DD-RSH-CAM run on CaMgSe2 (R-3m), Se vacancy (remark: further charges may be stable) finished: transition level above valence band (+2/+1) = 2.07 eV, transition level below conduction band (+2/+1) = 1.85 eV, transition level above valence band (+1/0) = 2.71 eV, transition level below conduction band (+1/0) = 1.22 eV
r²SCAN run on c-In2O3, titanium incorporated on the indium sublattice adjacent to nitrogen incorporated on the oxygen sublattice finished: binding energy (positive if they attract) (N_O(+2) + Ti_In(+1) → N_O–Ti_In(+3)) = 0.20 eV, binding energy (positive if they attract) (N_O(+1) + Ti_In(+1) → N_O–Ti_In(+2)) = 0.66 eV, binding energy (positive if they attract) (N_O(-1) + Ti_In(+1) → N_O–Ti_In(0)) = 0.57 eV
r²SCAN run on Y2MgZn4 (C2/m), (100) facet, half a plane of Mg termination above Zn finished: work function = 3.7 eV
HSE06 run on ferroelectric orthorhombic HfO2, zirconium incorporated on the hafnium sublattice adjacent to tantalum incorporated on the hafnium sublattice (remark: shallow levels aren't counted) finished: highest stable charge = 1 e
r²SCAN run on Ca2AuZn4Si3 (P-4m2), neutral missing zinc atom, Wyckoff position 2g (0, 0.5, 0.86), Zn-rich limit finished: formation energy = 0.8 eV
RPA+ on r²SCAN's orbitals run on BN, gallium hopping between interstitial positions, zinc-blende, charge state +1 (remark: this method missed its lab check) finished: migration barrier (in all three dimensions) = 5.53 eV
r²SCAN+rVV10 with HSE06 band edges run on BaLaAgSe2S (Cmcm), nitrogen incorporated on the selenium sublattice (remark: further charges may be stable) finished: transition level above valence band (0/-1) = 0.70 eV, transition level below conduction band (0/-1) = 1.61 eV
r²SCAN run on AlAs, carbon hopping between interstitial positions, charge state -2 finished: migration barrier (in all three dimensions) = 0.94 eV
r²SCAN+rVV10 with HSE06 band edges run on Sr2ZnP2 (Cmc21), P vacancy, site 4a at 0 0.44 0.8 (remark: further charges may be stable) finished: unpaired electrons (charge +2) = 1, unpaired electrons (charge +1) = 0.00, unpaired electrons (charge 0) = 1, unpaired electrons (charge -1) = 0.00
r²SCAN on a learned potential's paths run on Sc2RuAu (P4/mmm), scandium hopping between interstitial positions, path: the easiest finished: migration barrier = 0.28 eV
r²SCAN+rVV10 run on La5ZnTe4 (I4/m), (100) facet, half a plane of LaTe termination above LaZn and, on the other side, half a plane of LaTe termination above Te finished: mean surface energy = 0.84 J/m², mean tensile surface stress averaged over directions = 0.7 N/m
r²SCAN run on TaW7 (Im-3m), Al as a dilute alloying solute (remark: it replaces W; with a chemical potential of 0.0 eV for the replaced atom) finished: heat of solution from its element = 0.33 eV